Au (#225)
functional: PBE
electronic density of states near the Fermi level (within about 0.2 eV): 0.282 states/eV per atom
mean magnitude of the group velocity on the Fermi surface: 13.46 10⁵ m/s
directionally averaged bare plasma frequency: 8.980 eV
orientationally averaged ρλ figure of merit: 8.347 10⁻¹⁶ Ω m²
observed: plasma energy = 8.7 eV

ordered KI₀.₇₅Cl₀.₂₅ (#221)
functional: PBE
transverse wave speed cT in a polycrystalline solid: 1.503 km/s
Debye temperature ΘD from the average sound velocity: 141.8 K

ordered In₀.₅Ga₀.₅N (#156)
functional: PET-OMAD-S (machine-learned potential)
incompressibility: 150 GPa

Ge1 Si1 W1 (#107)
functional: PBE+rVV10L
electronic density of states near the Fermi level (within about 0.2 eV): 0.163 states/eV per atom
mean magnitude of the group velocity on the Fermi surface: 4.863 10⁵ m/s
directionally averaged bare plasma frequency: 2.718 eV
Drude plasma frequency for light polarized in the basal plane: 2.531 eV
Drude plasma frequency for light polarized along c: 3.059 eV
orientationally averaged ρλ figure of merit: 44.64 10⁻¹⁶ Ω m²

ordered Mg₀.₅Cd₀.₅Ag (#225)
functional: LDA
electronic density of states near the Fermi level (within about 0.2 eV): 0.253 states/eV per atom
mean magnitude of the group velocity on the Fermi surface: 13.94 10⁵ m/s

B6 La1 (#221), +1% strain applied along the [001] axis
functional: PBEsol
room-temperature resistivity: 7.3 micro-ohm cm
observed: unstrained B6 La1 (CaB6 type, Pm-3m): resistivity = 15 μΩ cm

La3YN (Pm-3m)
functional: PBEsol
volume: 27.1 Å^3/atom

half-Heusler YNiSb
functional: PBEsol
VRH Poisson's ratio: 0.245
longitudinal sound speed in the polycrystalline material: 5.037 km/s
transverse wave speed cT in a polycrystalline solid: 2.926 km/s
Debye temperature ΘD from the average sound velocity: 352.9 K

ordered Cd₀.₅Zn₀.₅Se₀.₅Te₀.₅ (#156)
functional: PBEsol
elastic constant C44: 15.25 GPa
VRH Poisson's ratio: 0.339
longitudinal sound speed in the polycrystalline material: 3.538 km/s
transverse wave speed cT in a polycrystalline solid: 1.747 km/s
Debye temperature ΘD from the average sound velocity: 192.1 K

HfZrC2 (P4/mmm)
functional: PET-OMAD-S (machine-learned potential)
incompressibility: 224 GPa

fluorite-type LuH₂ (#225)
functional: PBE
electronic density of states near the Fermi level (within about 0.2 eV): 0.193 states/eV per atom
mean magnitude of the group velocity on the Fermi surface: 7.218 10⁵ m/s
GH: 61.95 GPa
Hill-averaged Young's modulus: 152.5 GPa
elastic constant C11: 153.0 GPa
elastic constant C12: 65.26 GPa

C15 LaRh2 (Fd-3m)
functional: PET-MAD-S 1.6 (machine-learned potential)
incompressibility: 135 GPa